First-principles data

Q: What does r²SCAN+rVV10 give for wurtzite GaN with Gd on 16.7% of the cation sites ((0001) film at -1% biaxial strain, one quasi-random Ga40Gd8N48 cell, uniform polarization reversal through the layered hexagonal structure)?
A: The spontaneous polarization P_s (half the switched charge along c) is 125.4 μC/cm², the mean anion travel with respect to the cation sublattice is 1.296 angstrom and the Z* of an anion averaged over its travel is -2.95 e.

Q: What does DFT-r2SCAN give for wurtzite Al0.67Sc0.33N containing 16.7 at.% gallium relative to total cations (Al24Sc16Ga8N48 SQS (one configuration), (0001) film strained biaxially by +1%, homogeneous +P to -P or reverse switching through the layered hexagonal structure)?
A: The spontaneous polarization P_s (half the switched charge along c) is 106.9 μC/cm².

Q: What does DFT (LDA) give for wurtzite GaN doped with Sc (33.3% of all cation sites), with the dopants filling adjacent c-planes in sequence (Ga32Sc16N48 cell relaxed to zero stress, spatially uniform P reversal passing through the layered hexagonal configuration)?
A: The spontaneous polarization P_s (half the switched charge along c) is 122.9 μC/cm².

Q: What does DFT-PBEsol give for wurtzite GaN with Y on 33.3% of the cation sites ((0001) film at 0% biaxial strain, one quasi-random Ga32Y16N48 cell, uniform polarization reversal through the layered hexagonal structure)?
A: The spontaneous polarization P_s (half the switched charge along c) is 106.1 μC/cm².

Task: estimate the DFT-PBEsol result for wurtzite AlN containing 41.7 at.% scandium relative to total cations (Al28Sc20N48 SQS (one configuration), (0001) film strained biaxially by +2%, homogeneous +P to -P or reverse switching through the layered hexagonal structure).
Answer: spontaneous polarization P_s (half the switched charge along c) 73.8 μC/cm²